Calculated properties

Ti3SnO4 (Imm2) by GFN1-xTB (tight binding) (remark: doubtful: it relaxed to a cell whose proportions differ from the given one's by over 8%) => electronic DOS in a window of about ±0.2 eV centered on the Fermi energy 1.271 states/eV per atom
Li2SiO3 (Cmc21), -2.4% biaxial strain parallel to (100) by DFT (LDA) => lowest zone-centre optic mode frequency (negative when imaginary) 215.1 1/cm, mean electronic dielectric constant ε_∞ 2.766, directionally averaged long-wavelength refractive index 1.663 [expt.: unstrained Li2SiO3 (Cmc21): refractive index 1.604 (greatest principal value)]
Mo4AlSe8 (F-43m), initial structure: F-43m by DFT-PBE => largest local magnetic moment (spin contribution) 0.205 μ_B
LiAgCl2 (R3m) by DFT-PBEsol => Debye temperature Θ_D from the average sound velocity 137.4 K
K3SbS4 (Cmc21), +2% biaxial strain parallel to (001) by DFT (LDA) => hole eff. mass (directional harmonic avg.) 1.826 mₑ
TiZr2Ta5Si4 (Cmm2) by MACE-MPA-0 (machine-learned potential) => formation energy from the elements -0.62 eV/atom
Ba4Hf3ZrS12 (P-1), -3% uniaxial strain along [001] by HSE06@PBE => calculated E_g^dir 2.150 eV
Zn3InAlO6 (R3m), uniaxially strained by -1% along [0001] by DFT-PBEsol => average transverse strain 0.325 %
K5LiSe3 (P-62m) by DFT-PBEsol => m_e* 0.29 mₑ
AlTaO4 (C2/m) by DFT-PBE => hole eff. mass (directional harmonic avg.) 2.815 mₑ
RbAsF6 (R-3) by hybrid DFT (HSE06) => calculated E_g^dir 7.462 eV
SrVO2Se (P4/mmm), with the lattice vectors of SrNbO2Se by DFT (LDA) => ⟨d_NN⟩ 2.296 Å, average distance from the V site to its 4 nearest neighbors 2.022 Å